Computed values

compound & symmetry & functional & computed onset energy in excess of the band gap Eg [eV] & threshold energy for direct absorption of 10 per micrometer [eV] & direct-transition absorption coefficient α(589 nm) [per μm] & theoretical maximum power conversion efficiency of a 0.5 μm thick solar cell from direct absorption [%] \\
\hline
RbCrReO6 & C2 & r²SCAN+U shifted to the HSE06 gap & 0.00 & 2.60 & 0.00 & 10.4 \\
trigonal CdPb2I6 & P-31m & r²SCAN shifted to the HSE06 gap + spin-orbit coupling & 0.04 & 2.86 & 0.00 & 10.3 \\
BaCuCmTe3 & Cmcm & r²SCAN+rVV10 shifted to the HSE06 gap & 0.46 & 2.58 & 2.4 & 19.2 \\
Ba3Bi4 & Fdd2 & r²SCAN shifted to the HSE06 gap + spin-orbit coupling & 0.27 & 0.86 & 37 & 1.1 \\
monoclinic Np2LiK3S6 & C2/m & r²SCAN+rVV10 shifted to the HSE06 gap & 0.01 & 3.58 & 0.00 & 11.2 \\
monoclinic V3O4F2 & C2/m & r²SCAN+U shifted to the HSE06 gap & 0.17 & 2.20 & 4.3 & 20.1 \\
orthorhombic YCeSe3 & Cmcm & r²SCAN+rVV10 shifted to the HSE06 gap & 0.61 & 3.49 & 2.8 & 14.2 \\
tetragonal ZnEuAsF & P4/nmm & r²SCAN shifted to the HSE06 gap & 0.08 & 1.69 & 8.5 & 31.0 \\